Calculated properties

[r²SCAN+D3(BJ)] Ga₈TeSe₅S₂ (space group P3m1, trigonal), neutral S-on-Ga antisite (site 7 of 8), 48-atom cell: cell spin magnetic moment = 0.994 μB, maximum atom-resolved spin moment = 0.221 μB
[PBEsol+SOC] W₆Fe₇ μ phase (101̄1) surface, 4.0 Å film: density of electronic states g(E) within roughly 0.2 eV on either side of the Fermi level = 1.271 states/eV per atom, maximum atom-resolved spin moment = 2.337 μB, magnitude of the largest atomic orbital magnetic moment = 0.125 μB